Simulation summary

Compound & Case & Theory & Remark & Result \\
\hline
the reaction cyclo[CCH2CH2CHCHCH2CH2CH]* + O* → cyclo[CCH2CH2CHCHCH2CHCH]* + OH* on Rh(100) & - & rev-vdW-DF2 & - & C-H bond length in the transition state (breaking bond) 1.42 Å; d(H–O) at the transition state for the incipient bond 1.41 Å; rigid-slab imaginary frequency at the first-order saddle point, given as a positive number 1350 cm⁻¹; Q_ads^TS (Bader, net) -0.91 e; zero-point energy contribution to the forward activation barrier -0.12 eV \\
the reaction CHCHCHCHCCH* → CHCCHCHCHC* + H* on Cu(111) & - & rev-vdW-DF2 & - & C-H bond length in the transition state (breaking bond) 1.80 Å; rigid-slab imaginary frequency at the first-order saddle point, given as a positive number 662 cm⁻¹; Q_ads^TS (Bader, net) -1.20 e; zero-point energy contribution to the forward activation barrier -0.10 eV \\
reaction MoCp(CO)2(NO)* + O* → Mo(cyclo[CCHCHCHCH])(CO)2(NO)* + OH* on Mo(110) precovered with 4.6 O per nm² & simulation cell of 1.75 nm² in the surface plane & rev-vdW-DF2 & the barrier may be too high, as the path starts above the reactants' lowest state & C-H bond length in the transition state (breaking bond) 1.42 Å; d(H–O) at the transition state for the incipient bond 1.18 Å; rigid-slab imaginary frequency at the first-order saddle point, given as a positive number 1079 cm⁻¹; Q_ads^TS (Bader, net) -3.10 e; zero-point energy contribution to the forward activation barrier -0.15 eV \\
the reaction Ni(acac)2* → Ni(CH3C(O)CC(CH3)O)(acac)* + H* on Al/Ni-terminated NiAl(110) precovered with 1.8 CH3CH(CH2)CH3 per nm² & 1.64 nm² cell, acac: acetylacetonate & rev-vdW-DF2 & - & C-H bond length in the transition state (breaking bond) 1.60 Å; rigid-slab imaginary frequency at the first-order saddle point, given as a positive number 844 cm⁻¹; Q_ads^TS (Bader, net) -1.48 e; zero-point energy contribution to the forward activation barrier -0.13 eV \\